r2SCAN meta-GGA predicts that the (100) surface plane of zirconium platinum germanide ZrPtGe [Pnma, orthorhombic] (terminated by Zr over Pt) has a surface energy of 2.12 J/m².
r²SCAN+U predicts that a random solid solution of V0.25Ti0.75O2 [C2/m, monoclinic] has a mixing energy of 5.4 meV/atom, an interaction parameter of 0.087 eV per shared site, a net spin moment of 0.08 μB/atom, a density of 3.77 g/cm³ and a volume above Vegard's law of 0.2 %.
r²SCAN+rVV10 with HSE06 band edges predicts that the point defect Pr_i in cesium praseodymium sulfide CsPrS2 [R-3m, rhombohedral] (remark: 4f levels left out) has a transition level above valence band (+3/+2) of 2.11 eV, a transition level below conduction band (+3/+2) of 0.90 eV, a transition level above valence band (+2/+1) of 2.49 eV, a transition level below conduction band (+2/+1) of 0.52 eV, a transition level above valence band (+1/0) of 2.75 eV and a transition level below conduction band (+1/0) of 0.26 eV.
r2SCAN meta-GGA predicts that the (110) surface of LaAlO3 [Imma] (ending in half a plane of LaO3 over Al) has an outer atoms move out from slab middle (La) of 0.07 Å.
r2SCAN meta-GGA predicts that the (001) surface plane of strontium osmium oxide Sr7Os4O19 [C2/m, monoclinic] (terminated by Sr over O) has a surface energy of 0.81 J/m².
HSE06 hybrid DFT predicts that the point defect Cl_O in xenotime erbium(III) phosphate (remark: 4f levels left out) has a transition level above valence band (+1/-1) of 4.55 eV and a transition level below conduction band (+1/-1) of 3.54 eV.
r2SCAN meta-GGA predicts that the (10-10) surface plane of lanthanum nickel phosphide LaNiP [P63/mmc, hexagonal] (terminated by a half-occupied layer of La over NiP) has a work function of 2.47 eV.
HSE06 hybrid DFT gives the (01-11) surface plane of barium strontium niobium oxide Ba3SrNb2O9 [P-3m1, trigonal] (terminated by a half-occupied layer of BaO over Ba, from the bulk band edges) an ionization potential of 4.57 eV.
r2SCAN meta-GGA gives the (111) surface plane of RuGa2 intermetallic [Fddd, orthorhombic] (terminated by Ga over Ga and Ru) a work function of 4.56 eV.
r²SCAN with HSE06 band edges predicts that the point defect F_i in FO17Pr5Se3Si2 [P-1, triclinic] (remark: 4f levels left out) has a transition level above valence band (+1/-1) of 1.50 eV and a transition level below conduction band (+1/-1) of 4.09 eV.
HSE06 hybrid DFT gives the point defect N_O in α-aluminum(III) oxide a transition level above valence band (+3/+2) of 0.97 eV, a transition level below conduction band (+3/+2) of 7.14 eV, a transition level above valence band (+2/+1) of 1.11 eV, a transition level below conduction band (+2/+1) of 7.00 eV, a transition level above valence band (+1/0) of 1.27 eV and a transition level below conduction band (+1/0) of 6.84 eV.
r2SCAN meta-GGA gives a (100)-oriented AsLa2O2SbZn2 surface [P4mm, tetragonal] (terminated by LaZnSbO over LaZnAsO, from the bulk band edges) an electron affinity of 3.26 eV.
r²SCAN with HSE06 band edges predicts that calcium hydroxide chloride [P63mc, hexagonal] (remark: only lower bounds) has a p type limit above valence band of 1.22 eV and a n type limit below conduction band of 1.92 eV.
r2SCAN meta-GGA gives the (0001) surface plane of tin tantalum sulfide SnTaS2 [P63/mmc, hexagonal] (terminated by S over Ta) a work function of 5.86 eV.
r2SCAN meta-GGA gives the (10-10) surface of BaZn2F6 [P-31m] (ending in half a plane of BaF2 over Zn, from the bulk band edges) an ionization potential of 7.64 eV.
r²SCAN with HSE06 band edges predicts that the point defect Y_Sr in rocksalt strontium monoxide (under the most favorable growth conditions for the defect) has a formation energy with Fermi level in mid gap of -1.53 eV.
r²SCAN+rVV10 with HSE06 band edges gives Li on Mg's site in MgAl2S4 [R-3m] a unpaired electrons (charge +1) of 0.00, a unpaired electrons (charge 0) of 1 and a unpaired electrons (charge -1) of 0.00.
r2SCAN meta-GGA predicts that a nearest-neighbor C_Ga–V_N pair in α-gallium mononitride (remark: C_Ga–v_N can rearrange into a lower defect) has a binding energy (positive if they attract) (C_Ga(+1) + v_N(+3) → C_Ga–v_N(+4)) of 1.15 eV, a binding energy (positive if they attract) (C_Ga(+1) + v_N(+1) → C_Ga–v_N(+2)) of 1.11 eV, a binding energy (positive if they attract) (C_Ga(+1) + v_N(0) → C_Ga–v_N(+1)) of 1.83 eV and a binding energy (positive if they attract) (C_Ga(+1) + v_N(-1) → C_Ga–v_N(0)) of 1.87 eV.
r²SCAN with HSE06 band edges predicts that the point defect Co_Si in 8H-carborundum (Wyckoff site 2b, x = 1/3, y = 2/3, z = 0.12) has an emission width at 300 K (hole capture at charge 0) of 0.37 eV.
r2SCAN meta-GGA predicts that a (111)-oriented diyttrium tricarbonate surface [I213, cubic] (terminated by 3 O over 3 O and YC3O3, from the bulk band edges) has an electron affinity of 2.01 eV.
r2SCAN meta-GGA predicts that a (111)-oriented CsCl-type HgLa surface [Pm-3m, cubic] (terminated by La over Hg) has a work function of 2.46 eV.
HSE06 hybrid DFT predicts that the point defect V_Mo in 2H-moly disulfide [P63/mmc, hexagonal] (remark: another spin is within 0.1 eV) has a net spin moment (charge 0) of 0 μB and a net spin moment (charge -2) of 0 μB.
r²SCAN+U predicts that the (110) surface plane of calcium vanadium oxide Ca2V3O8 [C2/m, monoclinic] (terminated by O over O and CaV, from the bulk band edges) has an electron affinity of 3.92 eV.
r²SCAN+rVV10 predicts that the (0001) surface of 1T-ZrTe2 [P-3m1] (ending in Te over Zr) has a cleavage energy of 21.9 meV/Å² and a tensile surface stress averaged over directions of 0.0 N/m.